Simulation summary

According to r2SCAN molecular dynamics, the recoil ejection of TiCl from the surface of initially bare TiN(100), with N replaced by 3 Cl at 2.8 per nm² (kick along the outward normal to the group TiCl as a whole with ligands that it shared with its neighbours, which has 1 Ti-N, 3 Ti-Cl and 1 Cl-Ti bonds to the surface and whose Ti lies 0.48 Å below the highest atom, 0.71 nm² cell at 0 K, one trajectory after a recoil of 10.74 eV) has a greatest force pulling the TiCl back of 3.28 eV/Å, a rise of the TiCl at the greatest force of 0.240 Å, an angle of its flight from the normal (as the TiCl comes clear) of 22 degrees, a kinetic energy of its lateral motion (as the TiCl comes clear) of 0.19 eV, a kinetic energy of its rotation and vibration (as the TiCl comes clear) of 1.78 eV and a kinetic energy of the slab (as the TiCl comes clear) of 0.65 eV. According to r2SCAN with HSE06 band edges, Ag on the La site in hexagonal lanthanum oxide (remark: a further charge may be stable; a lower state may be missing) has a lowest stable charge of -4 e. According to DD-RSH-CAM, interstitial Ar in zinc-blende ZnSe in F-43m (remark: the carriers may be the host's own; a lower state may be missing; this method missed its lab check) has a highest stable charge of 2 e and a lowest stable charge of 0.00 e. According to r2SCAN molecular dynamics, one impact of a neutral 50 eV Ar atom on Si(111), with one H on each top Si atom, after 5.2 exchanges per nm² of H for Cl (incident along the normal, aimed at a point 0.1 Å from the highest Si atom, on a line that passes 0.10 Å from H 1.5 Å above the top and 0.10 Å from Si at the top, slab at 0 K, depths below the host's highest atom, negative above it) (remark: one trajectory, not a mean) has a gain in potential energy (at 0.8 fs) of -0.02 eV, a gain in potential energy (at 5 fs) of 0.08 eV, a gain in potential energy (at 9.2 fs) of 1.00 eV, a gain in potential energy (at 13.4 fs) of 5.37 eV, a gain in potential energy (at 17.3 fs) of 12.64 eV and a gain in potential energy (at 18.2 fs) of 10.80 eV. At the DD-PBE0 on HSE06 geometries level, the complex formed by C on the O site and W on the Hf site in monoclinic hafnium oxide (charge +1, spin 1/2, on the O site with 4 Hf at a mean 2.20 Å, about C1 symmetry, nucleus: Hf with 6 O at 2.03 to 2.23 Å and 1 C at 2.44 Å, 2.44 Å from the atom with the most spin) (remark: hardly checked against measurements for such a metal; this charge is never the stable one; the isotropic part lacks core polarization) shows an isotropic ¹⁷⁷Hf hyperfine coupling a of 39.0 MHz and an axial ¹⁷⁷Hf hyperfine coupling b (A∥ = a + 2b) of 8.12 MHz. According to PBEsol ΔSCF on r2SCAN+rVV10 geometries, an Al atom (bonded to O and 2 C, and to F of the surface) of intact adsorbed AlMe2(OiPr) on amorphous Al$_2$O$_3$ bearing 7.2 fluorine atoms per square nanometer (coverage 0.90 per nm²) (remark: its lab check passed, but had no case like this; one small patch, and a learned potential made the glass; the surface is metastable, as it has a lower form; its calibration, in a metal, may not carry over; a bond of the surface opens) has a core-level Al 2p3/2 binding energy (from the vacuum level of the adsorbate-free surface, calibrated to one measured line) of 79.72 eV. At the spin-polarized r2SCAN+rVV10 on geometries relaxed without spin level, the short-circuited W(110)/Pca2_1-ZrO$_2$(001)/W(110) heterostructure (8 cation planes thick, bcc W strained to fit the film, abrupt single-domain model, polarization counted from cubic fluorite, with 1 O removed for each outermost cation at its top interface, polarized away from the top interface) (remark: not checked against measurements; includes any change in the interface's reconstruction) shows an energy change from the stoichiometric interface (relative to O2 at 0 K, uncorrected) of 4.46 eV per O removed. According to DFT-HSE06, the complex formed by Ca on the Al site and Hf on the Al site in aluminum nitride (charge +1, spin 1/2, about C1 symmetry, nucleus: Al with 4 N at 1.85 to 1.94 Å, 1.94 Å from the atom with the most spin) (remark: the isotropic part lacks core polarization) has an isotropic ²⁷Al hyperfine coupling a of -20.6 MHz and an axial ²⁷Al hyperfine coupling b (A∥ = a + 2b) of 0.88 MHz. According to r2SCAN ΔSCF on r2SCAN+rVV10 geometries, an F atom (bonded to Si of the surface; F-surface Si 1.61 Å; one of 2 alike) of reacted ClF3 (split into Cl (on Si) and 3 × F (on Si)) on Si$_{0.5}$Ge$_{0.5}$(100) with every Si–Ge dimer saturated by OH (on Si) and H (on Ge), adjacent dimers in a row oppositely oriented (coverage 0.82 per nm²) (remark: not checked against measurements; one random arrangement of the alloy; other products may be lower) has a core-level F 1s binding-energy shift (relative to F bonded to Cl in gaseous ClF3, a mean over 3 such atoms) of -3.69 eV, an initial-state part of the F 1s shift (relative to F bonded to Cl in gaseous ClF3, a mean over 3 such atoms) of -2.03 eV and a final-state (screening) part of the F 1s shift (relative to F bonded to Cl in gaseous ClF3, a mean over 3 such atoms) of -1.66 eV. According to TASK, Ge_Ga near the a-Al$_2$O$_3$/a-InGa$_3$Zn$_2$O$_8$ interface (0.6 Å into the amorphous InGa3Zn2O8 from interface 1, at a site bonded to 4 O) (remark: one site in one model; the same calculation in HSE06 missed its lab check) has an effective correlation energy U (charge 0) of -1.27 eV. According to r2SCAN + T-matrix and Boltzmann transport, Fe on the C site in 4H-silicon carbide (4H polytype, quasi-cubic (k) C site, charge +1, 1 unpaired electron, Fe relaxed off the site, like an interstitial beside a vacancy, no free-carrier scattering, averaged over directions) (remark: this method missed its lab check on dopants that give free carriers; the defect's scattering is probably a little low; leaves out scattering by the defect's spin or reorientation; may not be converged in the phonon mesh) has a threshold defect concentration (lowering the lattice thermal conductivity at 300 K by 10%) of 1.5e+18 cm⁻³ and a threshold defect concentration (lowering the lattice thermal conductivity at 300 K by 50%) of 3.3e+19 cm⁻³. According to LDA on r2SCAN+rVV10 geometries, an isolated slab with 8 metal-atom layers built from bulk P42/nmc ZrO$_2$ in the (112) orientation (indexed on a 3.6 × 3.6 × 5.2 Å cell, with 2 × (O replaced by 2 F) on each face per 37 Å² cell) (remark: not checked against measurements; the bare film is only metastable; it may have no barrier to the lower form; only metastable) has an energy change from the bare film (per O replaced by 2 F, taking up HF and giving off H2O, negative if favorable) of -2.667 eV. According to HISS, a regular Sn-O bond near the interface of amorphous SiO2 on rutile SnO2(101) (0.8 Å into the rutile SnO2 from interface 1, total charge 0, reaction: Sn-O + H2 → Sn-H + H-O) (remark: one path at one site in one model; the bonds that change differ from those named; not checked against measurements) has an energy of the initial state relative to the neutral site alone and H2 in the gas of 2.03 eV, an energy of the transition state relative to the neutral site alone and H2 in the gas of 2.84 eV and an energy of the final state relative to the neutral site alone and H2 in the gas of 1.11 eV. According to TASK, N on O's site near the interface of amorphous HfO2 on amorphous InGa3Zn2O8 (0.1 Å into the amorphous InGa3Zn2O8 from interface 1, at a site bonded to 2 Hf + 1 In) (remark: one site in one model; a metastable level in HSE06; the glass itself may hold the carrier; includes a wider rearrangement of the stack; not converged with the cell's size; its depth differs with its charge; the same calculation in HSE06 missed its lab check) has a transition level above valence band of amorphous InGa3Zn2O8 (+1/0) of 2.61 eV. According to LAK on r2SCAN geometries, a Ga atom (bonded to 4 O; 2.38 Å from the defect) at interstitial H (charge -1; as a hydroxyl; nearest metals Ga at 2.4 Å, In at 2.5 Å, Ga at 2.5 Å, Zn at 2.6 Å and Zn at 2.6 Å) in a-InGaZnO (In:Ga:Zn = 5:1:6) (remark: such values missed their lab check; a learned potential made the glass; it may ionize in a larger cell; metals trap two of the electrons, and in HSE06 such forms are almost never as stable as charge +1; includes a lasting rearrangement of the glass) has a quadrupole coupling C_Q of ⁷¹Ga of 15.0 MHz. At the DFT-r2SCAN level, Pd hopping between interstitial positions in molybdenum monocarbide in P$\bar{6}$m2 (remark: not checked against measurements) shows a migration barrier (within the (001) plane) of 1.71 eV, a migration barrier (in all three dimensions) of 3.00 eV, a solution energy at the highest saddle (against bulk Pd) of 11.26 eV, an energy of the true interstitial above the lowest form, where it takes a host atom's site of 0.98 eV and a migration barrier as a true interstitial, never resting on a host atom's site of 2.43 eV. According to DFT-r2SCAN, an O atom (bonded to 2 Ga and 1 Zn; to 3 Ga and 1 Zn without the defect; 2.20 Å from the defect) at an O vacancy (charge 0; the missing O was bonded to 3 Ga; nearest metals Ga at 1.3 Å, Ga at 1.8 Å, Ga at 2.9 Å, Zn at 3.4 Å and Ga at 3.5 Å) in amorphous ternary oxide containing gallium and zinc in a mole ratio of 2 to 1 (remark: such values missed their lab check; a learned potential made the glass; includes a lasting rearrangement of the glass) has a quadrupole coupling C_Q of ¹⁷O of 5.24 MHz and a field-gradient asymmetry η of 0.21. At the PBEsol on r2SCAN+rVV10 geometries level, a free-standing (101) slab of polar orthorhombic (Pca21) Hf$_{0.5}$Zr$_{0.5}$O$_2$ with 8 cation layers (polar axis c, Hf and Zr in alternate planes, with 1 × (3 O replaced by 2 N) on each face per 37 Å² cell, faces named by its polarization as cut) (remark: not checked against measurements; the film left that phase as it relaxed, and what it became depends on the search) shows an excess energy per surface area (mean of both faces, relative to the crystal and free NH3 and H2O at 0 K) of 3.418 J/m², an energy relative to the bulk monoclinic (P21/c) phase and free NH3 and H2O at 0 K of 1036.5 meV per cation and a vacuum level at the polarization's positive face minus that at its negative face of 0.06 eV. At the rev-vdW-DF2 level, the reaction Ti(CH3CH(CH3)O)4* + H* → Ti(CH3CH(CH3)O)3* + CH3CH(CH3)OH* on Si-terminated C54-TiSi2(111) (remark: this method puts whole depositions too far uphill) shows a reaction energy (each species adsorbed separately) of 0.78 eV. According to DFT-r2SCAN, the complex formed by Si on the Y site and Si on the Y site in cubic yttrium oxide (charge +2, on the Y site with 6 O at 2.25 to 2.33 Å) (remark: such values missed their lab check) has an initial-state O 1s binding-energy shift from the perfect crystal (one atom 3.5 Å from the defect's centre, the 2nd highest in value of 3 sorts there) of 1.06 eV, an initial-state O 1s binding-energy shift from the perfect crystal (one atom 3.5 Å from the defect's centre, the highest in value of 3 sorts there) of 1.12 eV and an initial-state O 1s binding-energy shift from the perfect crystal (one atom 4.7 Å from the defect's centre) of -0.20 eV. At the HSE06 at r2SCAN's lattice level, C on B's site next to Si on B's site in BN in F-43m (charge 0, Cs symmetry, atom: the defect's C, with 3 N and 1 Si as neighbours) shows a single-atom (Einstein) wavenumber (stiffest axis, with all other atoms held) of 1010 cm-1. According to TASK, an In vacancy close to the interface between Al$_2$O$_3$ and the In-terminated InP(001) surface (0.2 Å into the InP from interface 1, the upper cation-terminated (001) face of InP against Al2O3, at a site bonded to 3 O + 2 P) (remark: one site in one model; the defect moves or rebonds away from this site; includes a wider rearrangement of the stack; the same calculation in HSE06 missed its lab check) has a transition level above valence band of InP (+3/+1) of 0.67 eV. At the r2SCAN ΔSCF on r2SCAN+rVV10 geometries level, a C atom (bonded to 3 H and Si; one of 3 alike) of intact adsorbed SiHMe3 on bare anatase TiO2(101) (coverage 0.86 per nm²) (remark: its lab check passed, but had no case like this) shows a core-level C 1s binding energy (from the vacuum level of the adsorbate-free surface, calibrated to one measured line) of 289.66 eV. According to DFT-r2SCAN, the complex formed by N on the O site and W on the In site in bixbyite indium oxide in Ia$\bar{3}$ (charge +2, C1 symmetry, local vibrational mode: the 4th highest of 6, in a phonon gap) (remark: its lab check passed, but had no case like this) has an isotope shift of the harmonic wavenumber (¹⁵N in place of ¹⁴N at the defect's N) of -1.4 cm-1. According to rev-vdW-DF2//r2SCAN+rVV10, the etch step *GaF + HF(g) → *GaF-F + H (on 1 P) (HF splitting its H-F bond; once the site has reacted with 1 HF) on clean GaP(110) (1.25 nm² cell) (remark: not checked against measurements; other bonds change too; the product isn't quite the equation's) has a reverse barrier of 1.27 eV. According to RPBE//rev-vdW-DF2, the reaction CH3CH(CH3)OH* → CH3CH(CH3)O* + H* on Mo(110) precovered with 10.7 CO per nm² (1.12 nm² cell) (remark: it binds differently on the clean surface) has an energy of the transition state less that on the clean surface, both relative to the gas of 2.45 eV. According to HISS, near-interfacial oxygen vacancy in the Al$_2$O$_3$/Al$_{0.25}$Ga$_{0.75}$N(0001) system (1.7 Å into the amorphous Al2O3 from interface 2, the N face, (000-1), of Al0.25Ga0.75N against Al2O3, total charge +1, reaction: H in the O vacancy → the vacancy + H on a nearby anion) (remark: one path at one site in one model; a higher saddle may be missing; not checked against measurements) has a forward barrier of 3.26 eV. At the HSE06 (relaxed in HSE06) level, interstitial Cl in amorphous InGaZnO4 of low density (5.24 g/cm³) (remark: a learned potential made the glass; not checked against measurements; a lower hop is often missed; one hop doesn't show how mobile it is) shows a standard deviation over sites of the lowest single-hop barrier (charge -1, Cl moves to another place) of 0.34 eV. At the DFT-r2SCAN level, an In atom (bonded to 5 O and 1 H; to 5 O without the defect; 2.02 Å from the defect) at an O vacancy holding one H (charge -1; as H on metal; the missing O was bonded to 3 In; nearest metals In at 1.7 Å, In at 2.0 Å, In at 2.3 Å, In at 2.9 Å and Zn at 3.4 Å) in amorphous ternary oxide containing indium and zinc in a mole ratio of 5 to 1 (remark: such values missed their lab check, which had only other elements; a learned potential made the glass; the structure isn't a minimum in HSE06; it may ionize in a larger cell; metals trap two of the electrons, and in HSE06 such forms are almost never as stable as charge +1) shows a quadrupole coupling C_Q of ¹¹⁵In of -136 MHz and a field-gradient asymmetry η of 0.47. At the RPBE on r2SCAN geometries level, Mg substituting for Nb in amorphous Ni$_{60}$Nb$_{40}$ (mean over sites) (remark: the same calculation in r2SCAN missed its lab check; a learned potential made the glass; only 2 sites gave a value; sites were chosen for an easy hop of the host's atom) shows an activation energy of the vacancy hop relative to Nb's own (barrier difference less binding) of -0.51 eV. At the DFT-r2SCAN level, an O atom (bonded to 1 In and 2 Zn; 3.27 Å from the defect) at an O vacancy holding two H (charge +2; as one H on metal and a hydroxyl; the missing O was bonded to 3 In and 1 Zn; nearest metals In at 2.1 Å, In at 2.1 Å, Zn at 2.5 Å, In at 2.6 Å and Zn at 3.2 Å) in a-InGaZnO (In:Ga:Zn = 2:1:3) (remark: such values missed their lab check; a learned potential made the glass) shows a quadrupole coupling C_Q of ¹⁷O of 4.09 MHz and a field-gradient asymmetry η of 0.82. At the ωB97X-D3(BJ) level, the homogeneous gas-phase protolytic reaction between AlCl3 and PH3 producing Al(PH2)Cl2 and HCl shows a reaction entropy at 298 K and 1 bar of 13.1 J/(mol K) and a zero-point contribution to the reaction enthalpy of -3.5 kJ/mol.